HSE06+D3 gives Nb2 S10 Ta1 V1 (Pm, monoclinic) (remark: doubtful: the cell and its end members may not have kept one structure) an energy of mixing from Nb3VS10 and Ta3VS10 in the Pm structure of 0.020 meV/atom.